DFT results

Co2Al5 [P6_3/mmc]
functional: LDA
near-Fermi-level density of states (DOS, window half-width ≈ 0.4 eV): 0.282 states/eV per atom

ZrNb2VN4 [Pmm2], antimony-for-niobium substitution (site 1 of 2), x_Sb = 12.5%
functional: AM05
near-Fermi-level density of states (DOS, window half-width ≈ 0.4 eV): 0.360 states/eV per atom

Hf3NbC4 [Cmmm], O substituting for C (next to 4 Hf and 2 Nb), 1 in 16
functional: r2SCAN
near-Fermi-level density of states (DOS, window half-width ≈ 0.4 eV): 0.232 states/eV per atom

β1-trinickel silicide
functional: PBEsol
near-Fermi-level density of states (DOS, window half-width ≈ 0.4 eV): 0.625 states/eV per atom